First-principles data

Q: What does rev-vdW-DF2 give for Ge3Si5C5Sn3 in No. 6?
A: The density of states within about 0.4 eV of the Fermi level is 0.168 states/eV per atom.

Q: What does GGA-PBEsol give for WN in No. 186?
A: The density of states within about 0.4 eV of the Fermi level is 0.652 states/eV per atom.

Q: What does GGA-PBEsol give for a substitutional hafnium impurity at the zirconium site (next to 5 C and 1 N) in Zr2CN in No. 123 (16.7% Hf)?
A: The density of states within about 0.4 eV of the Fermi level is 0.250 states/eV per atom.

Q: What does GGA-PBE give for GaMg6Sb in No. 25?
A: The density of states within about 0.4 eV of the Fermi level is 0.425 states/eV per atom.